At the r²SCAN level, an In atom (bonded to 5 O; 3.73 Å from the defect) at an O vacancy (charge +2; the missing O was bonded to 2 In, 1 Ga and 1 Zn; nearest metals In at 2.3 Å, In at 2.3 Å, Ga at 2.3 Å, Zn at 2.4 Å and Ga at 3.6 Å) in a-InGaZnO (In:Ga:Zn = 3:2:1) (remark: such values missed their lab check, which had only other elements; a learned potential made the glass; includes a lasting rearrangement of the glass) shows a quadrupole coupling C_Q of ¹¹⁵In of -263 MHz and a field-gradient asymmetry η of 0.78.